Computed values

According to DFT (r2SCAN), Zr incorporated on the In sublattice in w-indium mononitride (net charge +1 e) has a Zr–N distance to the 4 nearest N neighbors of 2.09 Å and a Zr–N stretching force constant for the 4 nearest N neighbors of 10.4 eV/Å².